Task: estimate the DFT (r2SCAN) result for monoclinic Sr2AmNbO6 (space group P21/c).
Answer: distance between the nearest niobium and oxygen atoms 2.00 Å, distance between the nearest americium and oxygen atoms 2.31 Å and distance between the nearest strontium and oxygen atoms 2.51 Å

Task: estimate the DFT (r2SCAN) result for orthorhombic Sr3Pd4In4 (space group Immm).
Answer: distance between the nearest palladium and indium atoms 2.75 Å and distance between the nearest strontium and palladium atoms 3.23 Å

Task: estimate the DFT (r2SCAN) result for tetragonal MnNi5Zn4 (space group P4/mmm).
Answer: distance between the nearest nickel and zinc atoms 2.47 Å and distance between the nearest manganese and nickel atoms 2.50 Å

Task: estimate the DFT (r2SCAN) result for tetragonal Ti2NbIn (space group P4/mmm).
Answer: distance between the nearest titanium and niobium atoms 2.80 Å and distance between the nearest titanium and indium atoms 2.96 Å

Q: What does DFT (r2SCAN) give for BaY2CrN4 (space group Cmcm)?
A: The distance between the nearest chromium and nitrogen atoms is 1.79 Å, the distance between the nearest yttrium and nitrogen atoms is 2.34 Å and the distance between the nearest barium and nitrogen atoms is 2.92 Å.

Task: estimate the DFT (r2SCAN) result for rhombohedral Y8GeSe3S3 (space group R-3m).
Answer: distance between the nearest yttrium and sulfur atoms 2.74 Å, distance between the nearest yttrium and germanium atoms 2.81 Å and distance between the nearest yttrium and selenium atoms 2.89 Å

Q: What does DFT (r2SCAN) give for orthorhombic Ca2PtAu (space group Amm2)?
A: The distance between the nearest platinum and gold atoms is 2.80 Å, the distance between the nearest calcium and platinum atoms is 3.01 Å and the distance between the nearest calcium and gold atoms is 3.04 Å.

Q: What does DFT (r2SCAN) give for orthorhombic La3Zn2Si2 (space group Immm)?
A: The shortest Zn–Zn bond length is 2.46 Å, the distance between the nearest zinc and silicon atoms is 2.50 Å and the distance between the nearest lanthanum and zinc atoms is 3.19 Å.

Q: What does DFT (r2SCAN) give for rhombohedral Na2LaAtO6 (space group R-3)?
A: The distance between the nearest astatine and oxygen atoms is 1.99 Å, the distance between the nearest sodium and oxygen atoms is 2.37 Å and the distance between the nearest lanthanum and oxygen atoms is 2.39 Å.

Task: estimate the r2SCAN+rVV10 result for hexagonal FrYPo2 (space group P63/mmc).
Answer: distance between the nearest yttrium and polonium atoms 3.19 Å and distance between the nearest francium and polonium atoms 3.89 Å

Q: What does r2SCAN+rVV10 give for SnPTe3 (space group Pc)?
A: The shortest P–P bond length is 2.25 Å, the distance between the nearest phosphorus and tellurium atoms is 2.44 Å and the distance between the nearest tin and tellurium atoms is 3.03 Å.

Task: estimate the r2SCAN+rVV10 result for RbTlZnBr4 (space group P21/m).
Answer: distance between the nearest zinc and bromine atoms 2.38 Å, distance between the nearest thallium and bromine atoms 3.32 Å and distance between the nearest rubidium and bromine atoms 3.34 Å

Task: estimate the DFT (r2SCAN) result for LiBaNpO5 (space group C2/c).
Answer: distance between the nearest neptunium and oxygen atoms 1.94 Å, distance between the nearest lithium and oxygen atoms 2.01 Å and distance between the nearest barium and oxygen atoms 2.58 Å

Task: estimate the r2SCAN+rVV10 result for orthorhombic LiCuNpTe3 (space group Pmma).
Answer: distance between the nearest copper and tellurium atoms 2.61 Å, distance between the nearest lithium and tellurium atoms 2.91 Å and distance between the nearest neptunium and tellurium atoms 3.03 Å

Q: What does r2SCAN+rVV10 give for orthorhombic Cs2RbInAs2 (space group Ibam)?
A: The distance between the nearest indium and arsenic atoms is 2.74 Å, the distance between the nearest rubidium and arsenic atoms is 3.42 Å and the distance between the nearest cesium and arsenic atoms is 3.59 Å.

Q: What does r2SCAN+rVV10 give for monoclinic Na2PuSnTe4 (space group P2/m)?
A: The distance between the nearest tin and tellurium atoms is 3.08 Å, the distance between the nearest plutonium and tellurium atoms is 3.12 Å and the distance between the nearest sodium and tellurium atoms is 3.20 Å.

Q: What does DFT (r2SCAN) give for orthorhombic ZrRhPtCu (space group Pmmm)?
A: The distance between the nearest platinum and copper atoms is 2.71 Å and the distance between the nearest zirconium and rhodium atoms is 2.71 Å.

Q: What does DFT (r2SCAN) give for cubic RhIrZn2 (space group Fm-3m)?
A: The distance between the nearest iridium and zinc atoms is 2.59 Å and the distance between the nearest rhodium and zinc atoms is 2.59 Å.

Q: What does DFT (r2SCAN) give for orthorhombic LaMg4Al2 (space group Cmmm)?
A: The shortest Al–Al bond length is 2.53 Å, the distance between the nearest magnesium and aluminum atoms is 2.82 Å and the distance between the nearest lanthanum and aluminum atoms is 3.42 Å.

Task: estimate the DFT (r2SCAN) result for monoclinic Ni4RhCu3 (space group P2/c).
Answer: distance between the nearest nickel and copper atoms 2.46 Å, shortest Ni–Ni bond length 2.48 Å and distance between the nearest nickel and rhodium atoms 2.51 Å

Task: estimate the DFT (r2SCAN) result for trigonal CsRbTiF6 (space group P312).
Answer: distance between the nearest titanium and fluorine atoms 1.88 Å, distance between the nearest rubidium and fluorine atoms 2.75 Å and distance between the nearest cesium and fluorine atoms 3.05 Å

Task: estimate the r2SCAN+U result for monoclinic Na6Ni3MnSb2O12 (space group P2).
Answer: distance between the nearest antimony and oxygen atoms 2.00 Å, distance between the nearest nickel and oxygen atoms 2.11 Å, distance between the nearest manganese and oxygen atoms 2.19 Å and distance between the nearest sodium and oxygen atoms 2.30 Å

Q: What does DFT (r2SCAN) give for YAu2Si (space group Cmcm)?
A: The distance between the nearest gold and silicon atoms is 2.60 Å and the distance between the nearest yttrium and silicon atoms is 2.97 Å.

Q: What does r2SCAN+rVV10 give for orthorhombic KZnPuS3 (space group Cmcm)?
A: The distance between the nearest zinc and sulfur atoms is 2.29 Å, the distance between the nearest plutonium and sulfur atoms is 2.78 Å and the distance between the nearest potassium and sulfur atoms is 3.21 Å.

Task: estimate the r2SCAN+rVV10 result for Cs2NaAmBr6 (space group Fm-3m).
Answer: distance between the nearest americium and bromine atoms 2.83 Å, distance between the nearest sodium and bromine atoms 2.83 Å and distance between the nearest cesium and bromine atoms 4.01 Å

Task: estimate the r2SCAN+rVV10 result for Tl3Pb2NpSe6 (space group C2/m).
Answer: distance between the nearest neptunium and selenium atoms 2.76 Å, distance between the nearest lead and selenium atoms 3.05 Å and distance between the nearest thallium and selenium atoms 3.19 Å

Task: estimate the DFT (r2SCAN) result for monoclinic tin(II) tungstate (space group P21/c).
Answer: distance between the nearest tungsten and oxygen atoms 1.78 Å and distance between the nearest tin and oxygen atoms 2.15 Å

Task: estimate the r2SCAN+rVV10 result for orthorhombic NbV3Se2S6 (space group Pmm2).
Answer: distance between the nearest vanadium and sulfur atoms 2.35 Å, distance between the nearest niobium and sulfur atoms 2.44 Å and distance between the nearest vanadium and selenium atoms 2.48 Å

Task: estimate the r2SCAN+rVV10 result for orthorhombic CuSbTe (space group Pnma).
Answer: distance between the nearest copper and antimony atoms 2.54 Å and distance between the nearest copper and tellurium atoms 2.55 Å

Task: estimate the r2SCAN+rVV10 result for triclinic C9H9FN2O (space group P-1).
Answer: distance between the nearest hydrogen and nitrogen atoms 1.03 Å, distance between the nearest carbon and hydrogen atoms 1.08 Å, distance between the nearest carbon and oxygen atoms 1.23 Å, distance between the nearest carbon and nitrogen atoms 1.29 Å, distance between the nearest carbon and fluorine atoms 1.36 Å and shortest C–C bond length 1.37 Å

Q: What does DFT (r2SCAN) give for La6RuRh2Pt (space group R3)?
A: The distance between the nearest lanthanum and ruthenium atoms is 2.83 Å, the distance between the nearest lanthanum and rhodium atoms is 2.89 Å and the distance between the nearest lanthanum and platinum atoms is 2.96 Å.

Q: What does DFT (r2SCAN) give for hexagonal MgPdAu6 (space group P-6m2)?
A: The shortest Au–Au bond length is 2.86 Å, the distance between the nearest magnesium and gold atoms is 2.89 Å and the distance between the nearest palladium and gold atoms is 2.89 Å.